Computed values

[CCSD(T)//ωB97X-D3(BJ)] the gas-phase dissociative ionization e⁻ + RhF2 → RhF + F⁺ + 2 e⁻ (remark: not checked against measurements): thermochemical threshold energy at 0 K = 21.81 eV
[r2SCAN with semicore states] amorphous In-Ga-Zn oxide (In:Ga:Zn = 1:1:4), Zn atom (bonded to 4 O at 1.91 to 2.00 Å), defect-free, quenched sample 1 (remark: such values missed their lab check; a learned potential made the glass): quadrupole coupling C_Q of ⁶⁷Zn = -14.0 MHz